Task: estimate the MACE-MPA-0 (machine-learned potential) result for CsCoS2 in R3m.
Answer: single-crystal elastic constant C44 28.80 GPa, polycrystalline Poisson's ratio ν (Hill average) 0.261, aggregate compressional wave velocity VP 4.609 km s⁻¹, transverse sound velocity vt of the polycrystalline aggregate 2.622 km s⁻¹ and θD from the mean sound velocity 313.9 K

Q: What does DFT (PBEsol) give for cubic TlAuPdZr in F-43m?
A: The single-crystal elastic constant C44 is 60.71 GPa and the polycrystalline Poisson's ratio ν (Hill average) is 0.437.